Calculated properties

1. glassy GeSe, reaction Ge-Se + NH3 → Ge-NH2 + H-Se of one molecule with one Ge-Se bond, one site chosen for a low TS energy: bond length 2.43 Å, Ge under attack bound to 2 Se and 2 Ge, departing Se bound to 2 Ge, ∠Ge–Se–Ge = 94°: r2SCAN on r2SCAN+rVV10 geometries (remark: not checked against measurements; a learned potential made the glass) relative energy ΔE of the reactant complex (free gas + empty glass = 0) -0.10 eV